First-principles data

formula & space group & theory & result \\
\hline
MnLiSb & P4/nmm, No. 129 & r2SCAN & formation energy -0.5 eV per atom \\
TlCsO & P3m1, No. 156 & DD-r2SCANH with spin-orbit coupling & calculated band gap 2.6 eV \\